DFT results

Ba4Bi2S (C2/m), (110) surface, 8.9 Å film by HISS+SOC → electron affinity χ 2.00 eV
Ca2AuN (#63), (110)-oriented surface, 6.8 Å film by DFT (PBEsol) → electron affinity χ 2.47 eV
RaPbTeO6 (#149), (11-20)-oriented surface, 8.3 Å film by r2SCAN meta-GGA → electron affinity χ 5.21 eV
Cs3ClBr2 (P-3m1), (10-10) surface, 4.3 Å film by r2SCAN meta-GGA → electron affinity χ 1.08 eV
Sr3PbTe4 (P4/mmm), (110) surface, 13.1 Å film by r2SCAN+rVV10 → electron affinity χ 2.79 eV
HfMnO4 (#13), (010)-oriented surface, 10.3 Å film by HSE06 hybrid DFT (remark: not the ground state) → electron affinity χ 5.87 eV
ScInZnSe3 (#11), (010)-oriented surface, 7.8 Å film by TASK → electron affinity χ 3.00 eV
ordered Ga0.25Al0.75P0.75As0.25 (#156), (11-20)-oriented surface, 7.8 Å film by HSE06 hybrid DFT → electron affinity χ 3.63 eV
Ag3Te (Pm-3m), (311) surface, 7.7 Å film by HSE06 hybrid DFT → electron affinity χ 4.88 eV
Cu2ZnSnSeTe3 (Cm), (010) surface, 8.5 Å film by DFT (PBEsol) → electron affinity χ 3.71 eV
Rb2NaIrBr6 (#164), (11-20)-oriented surface, 11.0 Å film by r2SCAN meta-GGA → electron affinity χ 3.82 eV
ordered Cd0.2Zn0.8Se0.4Te0.6 (#160), (11-20)-oriented surface, 4.2 Å film by DFT (PBEsol) → electron affinity χ 3.23 eV
AgP3O8 (#12), (110)-oriented surface, 8.2 Å film by DFT-LDA → electron affinity χ 3.33 eV
BaTeO4 (#14), (001)-oriented surface, 20.3 Å film by DFT (PBEsol) → electron affinity χ 3.03 eV
ordered In0.75Ga0.25P0.75Sb0.25 (#38), (010)-oriented surface, 12.5 Å film by HISS → electron affinity χ 4.01 eV
LiBa2CuP2 (#187), (11-20)-oriented surface, 8.6 Å film by HSE06 hybrid DFT → electron affinity χ 1.81 eV